TiSi(210) surface reaction SiClI* → SiCl* + I* (Si-terminated slab, cell edges b < c < a) by RPBE//rev-vdW-DF2 -> forward activation barrier from the adsorbed reactant 0.15 eV
gas-phase reaction InMe2(dmp) + NH3 → InMe2(NH2) + NMe2Pr, dmp: 3-dimethylaminopropyl by ωB97M-V//PBE0-D3(BJ) (remark: not checked against measurements) -> molar enthalpy of reaction, Δ_rH_m, at 298 K 24.6 kJ mol⁻¹, Gibbs free energy of reaction at 298 K and 1 bar 7 kJ mol⁻¹, Gibbs free energy of reaction at 500 K and 1 bar -4 kJ mol⁻¹, Gibbs free energy of reaction at 700 K and 1 bar -15 kJ mol⁻¹
amorphous In-Ga-Zn oxide (In:Ga:Zn = 2:1:1), O atom (neighbours Ga at 1.88 Å (which has 2 O), Zn at 2.04 Å (4 O), Zn at 2.19 Å (5 O), In at 2.29 Å (6 O); 3.13 Å from the defect) at an O vacancy holding one H (charge 0; as H on metal; the missing O was bonded to 1 In, 1 Ga and 1 Zn; nearest metals Zn at 2.0 Å, Ga at 2.2 Å, In at 2.2 Å, Ga at 3.0 Å and Zn at 3.5 Å) by r2SCAN meta-GGA (remark: not checked against measurements; a learned potential made the glass; the structure isn't a minimum in HSE06; it may ionize in a larger cell; this form is never the stable one in HSE06) -> ¹⁷O isotropic hfcc -76.0 MHz, ¹⁷O HFC tensor principal value of least magnitude -57.0 MHz, intermediate-magnitude principal component of the oxygen-17 hyperfine interaction -58.0 MHz, largest-magnitude ¹⁷O A-tensor principal component -112 MHz
interstitial H in amorphous In-Zn-O with an In/Zn atomic ratio of 1/2 by HSE06 (relaxed in HSE06) + transition-state theory with r²SCAN prefactors (remark: a learned potential made the glass; the activation energy is too high, to judge by measurements) -> σEa of the defect diffusion coefficient over samples, charge +1, 100 to 400 °C 0.12 eV
the aqueous equilibrium [Zn(H3SiO4)(H2O)5]⁺ ⇌ [Zn(H3SiO4)(OH)(H2O)4] + H⁺, ligand, in any protonation state: silicate by ωB97M-V/SMD//B3LYP-D4 with 12 explicit outer waters plus a DLPNO-CCSD(T) correction found without them (remark: the same calculation in ωB97M-V/SMD missed its lab check; the method's mean absolute error on like measurements is 1.9 log units) -> acid dissociation exponent at 25 °C 8.9
Si nitride Si-N bond cleavage by F⁻ (SiF3-NHSiH3 cluster, water as solvent), 3 extra explicit H2O, [etchant] = 1 M, associative pathway by ωB97M-V/C-PCM//B3LYP-D4 (remark: this method missed its lab check; in ωB97M-V/SMD it lies below a neighboring minimum, so is no barrier from that side; the vibrations don't confirm a saddle) -> free energy of the Si–F bond-forming transition state TS1 relative to the isolated reactants at 25 °C 23.9 kJ mol⁻¹
Zr5Sn3C [P6_3/mcm, #193], crystal structure from r2SCAN by r²SCAN + spin-orbit coupling -> ⟨vF⟩ 3.04 ×10⁵ m/s
diamond-cubic Ge [Fd-3m], As on Ge's site, charge +1 by r2SCAN meta-GGA -> As-Ge bond length (4 nearest Ge atoms) 2.51 angstrom, As–Ge bond-stretching force constant (4 nearest Ge neighbours) 5.2 eV/Å²
bare Ru(0001) surface, reaction CoCp(CO)2 → Co(C5H5)(CO)* + CO* (CoCp(CO)2 = dicarbonyl(cyclopentadienyl)cobalt) at a full inhibitor layer of (dimethylamino)trimethylsilane (bound by SiMe3(NMe2) → SiC5H14N* + ½ H2; 1.9 per nm²), less one molecule per cell,, 1.57 nm² supercell by optB88-vdW//r²SCAN+rVV10 (remark: not checked against measurements; its electronic state is in doubt) -> reaction energy before product desorption, relative to the separated reactants -3.21 eV
reaction Ti(C2H5)CpCl2* + H* → TiCpCl2* + C2H6* on Al-terminated γ-TiAl(110) by rev-vdW-DF2 (remark: this method missed its lab check; the barrier may be far too high, as the path may not begin at the reactant's lowest pose) -> activation barrier from reactants adsorbed at infinite separation 1.36 eV
B2H6/CoSi2(111), clean surface, Si-Co-Si trilayer termination, molecularly adsorbed at 0.91 per nm² by rev-vdW-DF2 (remark: not checked against measurements; at best metastable, as a reacted form is lower in r2SCAN+rVV10) -> adsorbate binding energy Eb (more negative = stronger binding) -0.24 eV
beta-silicon nitride, interstitial magnesium atom (Mg_i) by HSE06 hybrid DFT (remark: a lower state may be missing; the host's gap may be too narrow; this method missed its lab check) -> ε(+2/+1) − Ev 4.17 eV, Ec − ε(+2/+1) 1.59 eV, ε(+1/0) − Ev 4.58 eV, Ec − ε(+1/0) 1.18 eV
Al2O3(0001) (α phase, clean surface), surface O atom (bonded to 5 Al; 2.2 Å below the adsorbate-free surface's top heavy atom; one of 2 alike) beside reacted HCOOH (split into CHO2 (on Al) and H (on O)), 0.73 nm⁻² coverage by r²SCAN+rVV10 (remark: other products may be lower) -> minimum O–Al bond length 1.87 angstrom, largest bonded O–Al distance 2.16 angstrom
InP(100)-(2×2), ending in P dimers with one H each, etch step *In + *PH + HF(g) + H2O(g) → *In-F + *PH-H + H2O(g) (HF splitting its H-F bond over In and PH, with H2O as the proton's relay), 1.39 nm² surface cell by r²SCAN+rVV10 -> d_In-F (new bond, product) 2.16 angstrom, d_P-H (new bond, product) 1.42 angstrom
initially bare a-HfO2 after replacement of 5.0 O/nm² with F (2 F per O replaced), reaction O(surface) + 2 HF(g) → 2 F(surface) + H2O(g), 1.20 nm² surface cell by HSE06//r²SCAN+rVV10 (remark: not checked against measurements; a rebuilt layer, which a real surface needn't reach; one patch of a glass that a learned potential made) -> mean reaction energy between zero coverage and this coverage -1.92 eV, interval-averaged reaction energy (coverage from 2.5/nm² to the current coverage) -1.57 eV
adsorbed CH3C(CH)O on Mo(110) by r²SCAN+rVV10//rev-vdW-DF2 (remark: the same calculation in rev-vdW-DF2 missed its lab check) -> ΔEf (vs. CH4(g), H2O(g), H2(g)) 1.46 eV